Calculated properties

Compound & Symmetry & System & Functional & Remark & Result \\
\hline
ordered InP$_{0.75}$Sb$_{0.25}$ & Amm2 & - & r2SCAN & - & lowest optical-branch frequency at the BZ center (negative for an imaginary mode) 37.56 cm^-1; directionally averaged lattice thermal conductivity κ$_L$ at room temperature 16.75 W m-1 K-1; mean κ$_{lat}$ of the monoisotopic crystal at room temperature 16.82 W m-1 K-1 \\
ordered Rb$_{0.5}$K$_{0.5}$AuSe$_{0.75}$S$_{0.25}$ & Imm2 & - & LDA & - & hole effective mass (harmonic mean over directions) 0.763 m₀ \\
D03 Fe$_3$Ga & - & [001], [110] shear strain component = +4.5% & LDA & - & total magnetic moment per atom 1.48 μB per atom \\
ZrRuGa & P$\bar{6}$2m & - & PET-OMat-S (machine-learned potential) & - & enthalpy of formation -0.61 eV/atom \\
ordered Zr$_{0.5}$Ti$_{0.5}$PtSi & P$\bar{4}$m2 & -1.6% biaxial strain parallel to (100) & r2SCAN & - & ΔE vs. the undeformed cell 9.008 meV atom⁻¹; average in-plane normal stress (+ tensile, − compressive) -5.160 GPa \\
ScPdAg & Cmcm & - & HSE06 & - & bulk elastic modulus 106 GPa \\
MnNiIrSn & Pmmm & - & PBEsol+SOC & - & DOS near E$_F$ (about ±0.2 eV) 0.530 states/eV per atom; maximum spin magnetic moment on a single atom 3.428 μ_B; largest orbital moment magnitude on any atom 0.055 μ_B \\
Li$_2$GeSeTe & P2$_1$/m & - & PBEsol & - & enthalpy of formation -0.69 eV/atom \\
Sn3P4 & P-43m & - & ωB97X & - & calculated lowest direct bandgap 5.584 eV \\
As2Se3 & C2/m & +3% uniaxial strain along [100], other dimensions held & rVV10 & without LO-TO splitting & highest optical phonon frequency at Γ 227 cm^-1 \\
In$_3$Ga$_4$PAs$_6$ & Cm & - & PBEsol & - & Debye temperature from elastic constants 292.8 K \\
Cu$_3$Ge (tricopper germanide) & Pm$\bar{3}$m & - & PET-OMAD-S (machine-learned potential) & - & volume per atom 12.2 Å³ per atom \\
Pt$_2$CuAl & P4/mmm & - & mBEEF & - & DOS near E$_F$ (about ±0.4 eV) 0.204 states/eV per atom \\
GeS₅Sc₂Sn & R3m & - & r²SCAN+rVV10 & - & elastic stiffness constant C$_{33}$ 22.24 GPa; elastic stiffness constant C$_{44}$ 8.65 GPa; Poisson's ratio (Voigt–Reuss–Hill average) 0.253 \\
CaAg$_2$GeS$_4$ & I222 & - & HSE06 & without LO-TO splitting & highest optical phonon frequency at Γ 393 cm^-1 \\
CdTa$_2$O$_6$ (cadmium metatantalate) & C2/m & - & PBEsol & - & static dielectric constant ε$_0$ 15.3 \\